| Crystal | Symmetry | System | Method | Surface energy per unit area [J/m^2] |
|---|---|---|---|---|
| (110) Sc<sub>2</sub>NiSi<sub>3</sub> surface | Pmmn, No. 59 | no spin | r²SCAN | 1.50 |